Simulation summary

formula & space group & case & method & remark & result \\
\hline
Ta5Nb & P-3m1 & - & PBEsol+DMFT & - & max. long-lived d moment (PM state) 0.145 μ_B; largest instantaneous d-shell magnetic moment 1.732 μ_B; quasiparticle mass enhancement 1/Z 1.020 \\
NiH3 & R-3c & - & PBEsol+DMFT & - & max. long-lived d moment (PM state) 0.030 μ_B; largest instantaneous d-shell magnetic moment 0.958 μ_B; quasiparticle mass enhancement 1/Z 1.147 \\
CrSCl & P3m1 & pressure: 2 GPa & PBEsol+DMFT & - & max. long-lived d moment (PM state) 3.092 μ_B; largest instantaneous d-shell magnetic moment 3.303 μ_B \\
ZrTaCoSi2 & I-4m2 & - & PBEsol+DMFT & - & max. long-lived d moment (PM state) 0.648 μ_B; largest instantaneous d-shell magnetic moment 1.527 μ_B; quasiparticle mass enhancement 1/Z 1.518 \\
Sr2RuAlO6 & Fm-3m & +2% (001) biaxial strain, out-of-plane dimension fixed & PBEsol+DMFT & not the ground state & max. long-lived d moment (PM state) 2.321 μ_B; largest instantaneous d-shell magnetic moment 2.643 μ_B \\
VO2 & Fmm2 & - & PBEsol+DMFT & - & max. long-lived d moment (PM state) 0.462 μ_B; largest instantaneous d-shell magnetic moment 1.595 μ_B; quasiparticle mass enhancement 1/Z 1.675 \\
Fe2Al3 & P-3m1 & constrained to the Fe2Ga3 lattice & PBEsol+DMFT & - & max. long-lived d moment (PM state) 0.821 μ_B; largest instantaneous d-shell magnetic moment 1.854 μ_B; quasiparticle mass enhancement 1/Z 1.993 \\
CrIr3 & P63/mmc & +2.25% uniaxial strain along [0001] & PBEsol+DMFT & - & max. long-lived d moment (PM state) 0.472 μ_B; largest instantaneous d-shell magnetic moment 2.092 μ_B; quasiparticle mass enhancement 1/Z 1.249 \\
IrMn & P4/mmm & - & PBEsol+DMFT & - & max. long-lived d moment (PM state) 1.773 μ_B; largest instantaneous d-shell magnetic moment 2.631 μ_B; quasiparticle mass enhancement 1/Z 3.461 \\
NiGeO3 & Cmcm & - & PBEsol+DMFT & - & max. long-lived d moment (PM state) 1.911 μ_B; largest instantaneous d-shell magnetic moment 1.936 μ_B \\
MgFe2O3 & Immm & - & PBEsol+DMFT & - & max. long-lived d moment (PM state) 3.845 μ_B; largest instantaneous d-shell magnetic moment 3.865 μ_B \\
LuScNi2Ga4 & Amm2 & - & PBEsol+DMFT & - & max. long-lived d moment (PM state) 0.026 μ_B; largest instantaneous d-shell magnetic moment 1.004 μ_B; quasiparticle mass enhancement 1/Z 1.067 \\
L10 CoNi & - & relaxed from Cmmm & PBEsol+DMFT & - & max. long-lived d moment (PM state) 1.022 μ_B; largest instantaneous d-shell magnetic moment 1.670 μ_B; quasiparticle mass enhancement 1/Z 2.442 \\
full-Heusler ZrCo2Ga & Fm-3m & - & PBEsol+DMFT & - & max. long-lived d moment (PM state) 0.392 μ_B; largest instantaneous d-shell magnetic moment 1.440 μ_B; quasiparticle mass enhancement 1/Z 1.750 \\
Co3PtCu4 & P2/m & (001)-plane biaxial strain: +1.6% & PBEsol+DMFT & - & max. long-lived d moment (PM state) 1.291 μ_B; largest instantaneous d-shell magnetic moment 1.762 μ_B; quasiparticle mass enhancement 1/Z 3.948 \\
TaCoPd6 & P-6m2 & - & PBEsol+DMFT & - & max. long-lived d moment (PM state) 1.855 μ_B; largest instantaneous d-shell magnetic moment 1.961 μ_B \\